First-principles data

crystal, space group, method, energy of formation [eV per atom], measured
orthorhombic GaHfN, Pma2, r2SCAN meta-GGA, -1.20, -
BaMg2Te3, Cmcm, r2SCAN meta-GGA, -1.35, -
monoclinic Sr₂Mn(CO₃)F₅, P2₁/c, r2SCAN+U, -3.08, -
triclinic PdSe₂I₆, P1̄, optB86b-vdW, -0.06, -
B1 rubidium iodide, -, r2SCAN meta-GGA, -1.73, formation enthalpy -328 kJ/mol (298 K)
rhombohedral La₅Sb₄P, R3̄m, r2SCAN+rVV10, -1.56, -
trigonal MgSbTe, P3m1, r2SCAN+rVV10, -0.67, -
monoclinic Mn₂Au₂Te, C2/m, r2SCAN+rVV10, -0.23, -
tetragonal FeAlSi, P4mm, r2SCAN meta-GGA, -0.17, -
monoclinic Sr₂YCoO₅, P2₁, r2SCAN+U, -2.78, -
BiTi2O5, C2/m, r2SCAN+U+rVV10, -2.66, -
CaCoGe, P4/nmm, r2SCAN meta-GGA, -0.43, -